| formula | symmetry | theory | average volume per atom [A^3/atom] |
|---|---|---|---|
| Cd$_{2}$Zn$_{5}$S$_{7}$ (cadmium zinc sulfide) | R3m | PET-MAD-S 1.6 (machine-learned potential) | 21.1 |